We ran DD-PBE0 on HSE06 geometries on a vacancy of Si in beta-Si3N4 (P63/m) (charge 0, spin 1, about Cs symmetry, nucleus: N with 3 Si at 1.73 to 1.74 Å, 2.73 Å from the atom with the most spin, mean of 2 alike) and found that its isotropic ¹⁴N hfcc is 1.70 MHz, its dipolar hyperfine coupling T of ¹⁴N (A∥ = A_iso + 2T) is 1.06 MHz, its e²Qq/h (¹⁴N) is -2.10 MHz and its Voronoi spin population of the atom is 0.035 electrons.
When Vac(N) in Si2N2O (Cmc21, No. 36) (charge +2, spin 1/2, about C1 symmetry, nucleus: N with 3 Si at 1.68 to 1.75 Å, 3.21 Å from the atom with the most spin) is calculated with DD-PBE0 on HSE06 geometries (remark: this charge is never the stable one), the isotropic ¹⁴N hfcc is 11.5 MHz, the dipolar hyperfine coupling T of ¹⁴N (A∥ = A_iso + 2T) is 4.96 MHz, the e²Qq/h (¹⁴N) is -1.78 MHz and the Voronoi spin population of the atom is 0.089 electrons.
When the Vac(Ga)–F(i) complex in wurtzite GaN (charge +1, spin 3/2, about C3v symmetry, nucleus: N with 4 Ga at 1.94 to 1.96 Å, 2.95 Å from the atom with the most spin, mean of 6 alike) is calculated with DFT-HSE06 (remark: a state with opposed spins is lower; the ground state is unsure), the isotropic ¹⁴N hfcc is 1.59 MHz, the dipolar hyperfine coupling T of ¹⁴N (A∥ = A_iso + 2T) is 0.69 MHz, the e²Qq/h (¹⁴N) is 0.08 MHz, the Voronoi spin population of the atom is 0.035 electrons, the s-orbital spin population in the atom's PAW sphere is 0.002 electrons and the l = 1 component of the spin population in the atom's PAW sphere is 0.026 electrons.
When the N(O)–Si(Hf) complex in m-HfO2 (charge 0, spin 1/2, on the O site with 4 Hf at a mean 2.20 Å, about C1 symmetry, nucleus: N with 1 Si at 1.77 Å and 3 Hf at 2.38 to 2.78 Å, part of the defect and with the most spin) is calculated with DD-PBE0 on HSE06 geometries (remark: this charge is never the stable one), the isotropic ¹⁴N hfcc is 24.5 MHz, the dipolar hyperfine coupling T of ¹⁴N (A∥ = A_iso + 2T) is 35.3 MHz, the e²Qq/h (¹⁴N) is 4.78 MHz and the Voronoi spin population of the atom is 0.766 electrons.
We ran DFT-HSE06 on Si(Al) in wurtzite AlN (charge 0, spin 1/2, about Cs symmetry, nucleus: N with 4 Al at 1.87 to 1.88 Å, 3.52 Å from the atom with the most spin) (remark: this charge is never the stable one) and found that its isotropic ¹⁴N hfcc is 24.8 MHz, its dipolar hyperfine coupling T of ¹⁴N (A∥ = A_iso + 2T) is 1.24 MHz, its e²Qq/h (¹⁴N) is -0.16 MHz, its EFG asymmetry parameter η is 0.82, its Voronoi spin population of the atom is 0.040 electrons and its s-orbital spin population in the atom's PAW sphere is 0.008 electrons.
When the H(i)–H(i) complex in hexagonal BN (at the measured lattice, charge +1, spin 1/2, about Cs symmetry, nucleus: N with 1 H at 1.03 Å and 3 B at 1.52 to 1.56 Å, 2.28 Å from the atom with the most spin) is calculated with DD-PBE0 on HSE06 geometries (remark: this charge is never the stable one), the isotropic ¹⁴N hfcc is 17.5 MHz, the dipolar hyperfine coupling T of ¹⁴N (A∥ = A_iso + 2T) is 1.58 MHz, the e²Qq/h (¹⁴N) is 1.65 MHz and the Voronoi spin population of the atom is 0.025 electrons.
We ran r2SCAN on HSE06 geometries on the Al(Si)–N(Si) complex in diamond cubic Si (Fd-3m, No. 227) (charge -1, spin 1/2, about Cs symmetry, nucleus: N with 2 Si at 1.79 Å and 1 Al at 1.95 Å, part of the defect, 3.03 Å from the atom with the most spin) (remark: in a test radical the isotropic part was over 25% off the all-electron value) and found that its isotropic ¹⁴N hfcc is 39.6 MHz and its dipolar hyperfine coupling T of ¹⁴N (A∥ = A_iso + 2T) is 2.84 MHz.
When the F(C)–N(C) complex in 4H-SiC (4H polytype, charge +1, spin 1/2, on the hexagonal site of C and the quasi-cubic site of C, about C1 symmetry, nucleus: N with 4 Si at 1.83 to 1.94 Å, part of the defect, 3.95 Å from the atom with the most spin) is calculated with DD-PBE0 on HSE06 geometries (remark: this charge is never the stable one), the isotropic ¹⁴N hfcc is 0.10 MHz, the dipolar hyperfine coupling T of ¹⁴N (A∥ = A_iso + 2T) is 0.10 MHz, the e²Qq/h (¹⁴N) is -1.08 MHz and the Voronoi spin population of the atom is 0.002 electrons.
We ran DD-PBE0 on HSE06 geometries on N on O's site in bixbyite In2O3 (Ia-3) (charge +3, spin 1, about C1 symmetry, nucleus: N with 1 O at 1.26 Å and 1 In at 2.32 Å, part of the defect and with the most spin) and found that its isotropic ¹⁴N hfcc is 18.7 MHz, its dipolar hyperfine coupling T of ¹⁴N (A∥ = A_iso + 2T) is -17.3 MHz, its e²Qq/h (¹⁴N) is 1.94 MHz and its Voronoi spin population of the atom is 1.221 electrons.
We ran PBEsol on HSE06 geometries on the Mg(Si)–N(O) complex in low quartz (SiO2) (charge +1, spin 1, about C1 symmetry, nucleus: N with 1 O at 1.25 Å and 1 Si at 1.93 Å, part of the defect and with the most spin) and found that its isotropic ¹⁴N hfcc is 35.6 MHz, its dipolar hyperfine coupling T of ¹⁴N (A∥ = A_iso + 2T) is -17.6 MHz, its e²Qq/h (¹⁴N) is 3.07 MHz and its Voronoi spin population of the atom is 1.281 electrons.